Simulation summary

At the r²SCAN+rVV10 level, HfSnO<sub>4</sub> (Cmmm, orthorhombic) shows a theoretical direct band gap of 3.08 eV.
At the r²SCAN+rVV10 level, CsHf<sub>8</sub>Nb<sub>8</sub>Si<sub>16</sub>Sb<sub>9</sub>Te<sub>7</sub> (P4mm, tetragonal) shows a magnetic moment per atom of 0.00 μB/atom.
According to r²SCAN+rVV10, MgNi<sub>8</sub>Zn<sub>11</sub>Ge<sub>4</sub> (P1, triclinic) has an elastic shear modulus of 51 GPa and a modulus of elasticity in tension of 136 GPa.
According to r²SCAN+rVV10, MgAs<sub>2</sub>O<sub>6</sub> (P-31m, trigonal) has a magnetic moment per atom of 0.00 μB/atom.
At the HSE06 level, AgScHfSe4 (P4122) shows a theoretical band gap E<sub>g</sub> of 1.31 eV.
According to r²SCAN+rVV10, the (0001) facet of AlB2-type BeB<sub>2</sub> has a surface formation energy of 0.80 J/m².
According to r2SCAN, Tl2NpO4 (I4/mmm) has an E<sub>f</sub> of -2.13 eV atom⁻¹.
At the r2SCAN level, the (001) surface of Zr2SiAsSe2 (P-4m2) shows a surface formation energy of 0.14 J/m².
At the r²SCAN+U level, LiZn7Ni7AlO16 (R3m) shows an atomic volume of 9.3 Å3/atom.
At the r2SCAN level, Ta<sub>4</sub>AgSe<sub>2</sub> (I4/mmm, tetragonal) shows a bulk modulus B of 110 GPa.
At the r2SCAN level, SrIrO<sub>3</sub> (Cmmm, orthorhombic) shows an E<sub>f</sub> of -1.76 eV atom⁻¹.
According to r²SCANh, CuTiRuO<sub>6</sub> (Cmmm, orthorhombic) (remark: the magnetic order is undecided) has a magnetic moment per atom of 0.00 μB/atom.
At the r2SCAN level, BiAuO2 (Pnma) shows an E<sub>f</sub> of -0.79 eV atom⁻¹.
At the r²SCAN+rVV10 level, Cs<sub>2</sub>HgSiTe<sub>4</sub> (P2/c, monoclinic) shows a mass per unit volume of 5.12 g/cm³, a decomposition energy ΔE<sub>d</sub> (compound minus competing phases) of 18 meV/atom and an E<sub>coh</sub> per atom of 2.81 eV atom⁻¹.
At the r²SCAN+rVV10 level, Cu6BC5N2 (P3m1) shows a mass per unit volume of 6.55 g/cm³, a decomposition energy ΔE<sub>d</sub> (compound minus competing phases) of 214 meV/atom, an E<sub>coh</sub> per atom of 5.65 eV atom⁻¹ and a DOS(E<sub>F</sub>) of 0.17 per eV per atom.
At the the study of a defect (r²SCAN+rVV10, against HSE06's band edges) level, interstitial hydrogen in GeSi<sub>2</sub>C<sub>3</sub> (Cmc2<sub>1</sub>, orthorhombic) shows a defect formation energy for a midgap Fermi level, minimized over the allowed atomic chemical potentials of 3.07 eV.
Experiment gives BiVO4 (pucherite, Pbcn) a density of 6.57 g/cm³ (calculated from X-ray cell). At the r2SCAN level, tetragonal scheelite BiVO<sub>4</sub> shows a mass per unit volume of 7.06 g/cm³, a decomposition energy ΔE<sub>d</sub> (compound minus competing phases) of -62 meV/atom and an E<sub>coh</sub> per atom of 5.17 eV atom⁻¹.
According to r2SCAN, the (107) surface of CuAu2 (I4/mmm) has a surface formation energy of 1.04 J/m².
According to r2SCAN, Sn<sub>2</sub>Mo<sub>3</sub>O<sub>8</sub> (R3m, rhombohedral) has an E<sub>f</sub> of -1.88 eV atom⁻¹.
According to DD-RSH-CAM with spin-orbit coupling, Al13MgNaTe20 (P1) has a theoretical band gap E<sub>g</sub> of 2.32 eV.
At the HSE06 level, HgScIO<sub>6</sub> (P-31c, trigonal) shows a theoretical direct band gap of 2.82 eV and a theoretical band gap including spin-orbit coupling of 2.57 eV.
According to HSEsol, SrIn<sub>2</sub>Se<sub>2</sub>S<sub>2</sub> (Cccm, orthorhombic) has a theoretical band gap E<sub>g</sub> of 2.90 eV.
At the r2SCAN level, Zn6BeAl10GeO24 (C2) shows an E<sub>f</sub> of -2.71 eV atom⁻¹.
At the r2SCAN level, CsBaLa<sub>32</sub>As<sub>30</sub> (P422, tetragonal) shows a mass per unit volume of 6.64 g/cm³, a decomposition energy ΔE<sub>d</sub> (compound minus competing phases) of 311 meV/atom, an E<sub>coh</sub> per atom of 4.77 eV atom⁻¹ and a DOS(E<sub>F</sub>) of 0.43 per eV per atom.
At the r2SCAN level, NaLaHf2S6 (C2/m) shows a bulk modulus B of 28 GPa.
At the the study of adsorption in BEEF-vdW (on RPBE's structures) level, the (0001) surface of Ni3IrS8 (P-3m1) (slab: large) shows a standard deviation of the hydrogen adsorption energy over the BEEF-vdW ensemble of 0.10 eV, a standard deviation of the sulfur adsorption energy over the BEEF-vdW ensemble of 0.08 eV and a Bayesian error estimate (BEEF-vdW) for the difference in hydrogen and sulfur adsorption energies of 0.09 eV.
At the HSE06 level, CsAs<sub>3</sub>O<sub>6</sub> (P2<sub>1</sub>, monoclinic) shows an E<sub>f</sub> of -1.38 eV atom⁻¹.
At the r2SCAN level, Cr<sub>2</sub>GeO<sub>6</sub> (P4<sub>2</sub>/mnm, tetragonal) shows a mass per unit volume of 5.36 g/cm³, a decomposition energy ΔE<sub>d</sub> (compound minus competing phases) of 32 meV/atom, an E<sub>coh</sub> per atom of 5.13 eV atom⁻¹ and a DOS(E<sub>F</sub>) of 0.13 per eV per atom.
According to PBE0, Zr2Ru2C3 (C2/m) has an E<sub>f</sub> of -0.47 eV atom⁻¹.
According to r²SCAN+rVV10, the (10-11) facet of Th<sub>2</sub>GeC (R-3m, rhombohedral) has a work function φ of 2.73 eV.
At the r²SCAN+rVV10 level, Cs<sub>4</sub>In<sub>3</sub>AlTe<sub>8</sub> (Cc, monoclinic) shows an E<sub>f</sub> of -0.94 eV atom⁻¹.
According to r2SCAN, Rb<sub>3</sub>BO<sub>3</sub> (P2<sub>1</sub>/c, monoclinic) has a magnetic moment per atom of 0.00 μB/atom.